Computed values

RPBE//rev-vdW-DF2 predicts that the dissociation of adsorbed NiCl₂ into adsorbed NiCl and Cl on Ni/Si-terminated NiSi(111) with 2.6 preadsorbed H atoms per nm² (supercell area of 1.16 nm²) (remark: the layer rearranges into a higher form than its reference, and a lower one may exist; it may split as it lands) has an energy barrier for the surface reaction from the adsorbed initial state of 0.50 eV. optB88-vdW//rev-vdW-DF2 gives CH₃CH₂CH₂CH(ads) → CH₃CH₂CH₂C(ads) + H(ads) on the Rh(100) surface (remark: the same calculation in rev-vdW-DF2 missed its lab check) an energy barrier for the surface reaction from the adsorbed initial state of 0.07 eV.